Crystal & Space group & Method & Remark & Highest zone-center phonon frequency [cm-1] \\
\hline
rhombohedral Mg-Sc-Hf compound MgSc$_{2}$Hf & R$\bar{3}$m, No. 166 & SevenNet-0 (machine-learned potential) & without LO-TO splitting & 167 \\
monoclinic ordered Hg$_{0.2}$Zn$_{0.8}$S$_{0.6}$Te$_{0.4}$ & Cm, No. 8 & DFT-PBEsol & without LO-TO splitting & 319 \\